Simulation summary

Compound  Case  Functional  Remark  Result
Cl/Si(111), coverage 1.3 Cl nm⁻², adsorbed on the clean 2×2 adatom/rest-atom reconstruction  reaction HCl(g) → Cl(surface) + 1/2 H2(g), 1.53 nm² cell  rev-vdW-DF2//r²SCAN+rVV10  r2SCAN+rVV10 missed its lab check on metals  ΔEr averaged over coverage from 0 to this value -1.65 eV
GaN(10-10):F,H (one F per top Ga, one H per top N) + 8.1 HF nm⁻²  reaction HF(g) → HF(surface, split or whole), 0.99 nm² cell  HSE06//r²SCAN+rVV10  not checked against measurements; a rebuilt layer, which a real surface needn't reach  ΔEr averaged over coverage from 0 to this value -0.63 eV; avg. reaction energy, initial coverage 6.1 nm⁻², final coverage as stated -0.64 eV
Br adsorbed on clean ZrN(100), coverage 2.4 nm⁻²  reaction 1/2 Br2(g) → Br(surface), 0.84 nm² cell  r²SCAN+rVV10  not checked against measurements  ΔEr averaged over coverage from 0 to this value -3.11 eV; avg. reaction energy, initial coverage 1.2 nm⁻², final coverage as stated -2.99 eV
Nb(110) + 26.1 O/nm² (adsorbed on the bare surface)  reaction 1/2 O2(g) → O(surface), 0.92 nm² cell  RPBE//r²SCAN+rVV10  r2SCAN+rVV10 missed its lab check; a rebuilt layer, which a real surface needn't reach  ΔEr averaged over coverage from 0 to this value -3.79 eV; avg. reaction energy, initial coverage 19.5 nm⁻², final coverage as stated -3.20 eV
rearranged form of bare β-Si3N4(0001), after adsorbing 6.0 HF per nm²  reaction HF(g) → HF(surface, split or whole), 1.50 nm² cell  HSE06//r²SCAN+rVV10  not checked against measurements; a rebuilt layer, which a real surface needn't reach; its edge-sharing tetrahedra may be unusually reactive  ΔEr averaged over coverage from 0 to this value -3.94 eV; avg. reaction energy, initial coverage 4.7 nm⁻², final coverage as stated -4.20 eV
rearranged form of hydroxylated tetragonal SrTiO3(001), SrO-ended, with OH that bridge two Sr and lattice OH, after replacing 5.0 OH per nm² by Br  reaction OH(surface) + HBr(g) → Br(surface) + H2O(g), 1.21 nm² cell  RPBE//r²SCAN+rVV10  not checked against measurements; a rebuilt layer, which a real surface needn't reach  ΔEr averaged over coverage from 0 to this value -0.85 eV; avg. reaction energy, initial coverage 3.3 nm⁻², final coverage as stated -0.61 eV
rearranged OH-bearing amorphous SiO2 surface at an adsorbed HF coverage of 1.4 nm⁻²  reaction HF(g) → HF(surface, split or whole), 1.45 nm² cell  RPA@PBEsol//r²SCAN+rVV10  not checked against measurements; a rebuilt layer, which a real surface needn't reach; one patch of a glass that a learned potential made  ΔEr averaged over coverage from 0 to this value -1.04 eV
initially bare (110) surface of rutile SnO2 after exchanging 2.3 oxygen atoms per square nanometer for 2 bromine atoms apiece  reaction O(surface) + 2 HBr(g) → 2 Br(surface) + H2O(g), 1.29 nm² cell  HSE06//r²SCAN+rVV10  not checked against measurements; sensitive to the slab's thickness  ΔEr averaged over coverage from 0 to this value -2.11 eV; avg. reaction energy, initial coverage 1.6 nm⁻², final coverage as stated -1.92 eV
fluorinated rutile GeO2(110) (5.6 terminal F/nm², 5.6 bridging F/nm²) after replacement of 0.9 O/nm² with 2 F each  reaction O(surface) + 2 HF(g) → 2 F(surface) + H2O(g), 1.07 nm² cell  RPBE//r²SCAN+rVV10  not checked against measurements; a rebuilt layer, which a real surface needn't reach; sensitive to the slab's thickness  ΔEr averaged over coverage from 0 to this value -0.03 eV
initially bare 4H-SiC(11-20), after adsorbing 7.5 HF per nm²  reaction HF(g) → HF(surface, split or whole), 1.07 nm² cell  r²SCAN+rVV10  this method missed its lab check on metals  ΔEr averaged over coverage from 0 to this value -4.10 eV; avg. reaction energy, initial coverage 3.7 nm⁻², final coverage as stated -4.09 eV
initially bare hexagonal La2O3(0001), after adsorbing 7.5 HBr per nm²  reaction HBr(g) → HBr(surface, split or whole), 1.20 nm² cell  rev-vdW-DF2//r²SCAN+rVV10  not checked against measurements; a rebuilt layer, which a real surface needn't reach  ΔEr averaged over coverage from 0 to this value -2.00 eV; avg. reaction energy, initial coverage 5.8 nm⁻², final coverage as stated -2.05 eV
Rh(111) + 4.0 F/nm² (adsorbed on the bare surface)  reaction 1/2 F2(g) → F(surface), 0.75 nm² cell  RPBE//r²SCAN+rVV10  r2SCAN+rVV10 missed its lab check; r2SCAN+rVV10's magnetism here may be an artefact  ΔEr averaged over coverage from 0 to this value -2.22 eV; avg. reaction energy, initial coverage 1.3 nm⁻², final coverage as stated -2.23 eV
W(110) + 3.5 N/nm² (adsorbed on the bare surface)  reaction NH3(g) → N(surface) + 3/2 H2(g), 0.85 nm² cell  r²SCAN+rVV10  this method missed its lab check  ΔEr averaged over coverage from 0 to this value -1.28 eV
initially bare (1-102) surface of α-Al2O3 after O → 2 F exchange at 8.2 O sites per nm²  reaction O(surface) + 2 HF(g) → 2 F(surface) + H2O(g), 1.22 nm² cell  RPBE//r²SCAN+rVV10  not checked against measurements; a rebuilt layer, which a real surface needn't reach  ΔEr averaged over coverage from 0 to this value -1.80 eV; avg. reaction energy, initial coverage 6.6 nm⁻², final coverage as stated -1.74 eV
Ir(111) + 5.2 O/nm² (adsorbed on the bare surface)  reaction H2O(g) → O(surface) + H2(g), 0.76 nm² cell  rev-vdW-DF2//r²SCAN+rVV10  r2SCAN+rVV10 missed its lab check  ΔEr averaged over coverage from 0 to this value 0.61 eV
Ge(100)-(2×1), with one OH and one H on each dimer, and every OH on the same side of the row, after replacing 1.6 OH per nm² by Cl  reaction OH(surface) + HCl(g) → Cl(surface) + H2O(g), 1.28 nm² cell  rev-vdW-DF2//r²SCAN+rVV10  r2SCAN+rVV10 missed its lab check on metals  ΔEr averaged over coverage from 0 to this value -0.62 eV; avg. reaction energy, initial coverage 0.8 nm⁻², final coverage as stated -0.62 eV
clean CoSi2(111) (Si-Co-Si trilayer at the surface) after uptake of 16.4 Cl/nm²  reaction HCl(g) → Cl(surface) + 1/2 H2(g), 1.10 nm² cell  rev-vdW-DF2//r²SCAN+rVV10  not checked against measurements; a rebuilt layer, which a real surface needn't reach; r2SCAN+rVV10's magnetism here may be an artefact  ΔEr averaged over coverage from 0 to this value -0.66 eV
bare ZrO2(001) (monoclinic, rearranged, 8.4 O replaced per nm², 2 F added per O removed)  reaction O(surface) + 2 HF(g) → 2 F(surface) + H2O(g), 1.07 nm² cell  rev-vdW-DF2//r²SCAN+rVV10  not checked against measurements; a rebuilt layer, which a real surface needn't reach  ΔEr averaged over coverage from 0 to this value -1.85 eV; avg. reaction energy, initial coverage 5.6 nm⁻², final coverage as stated -1.26 eV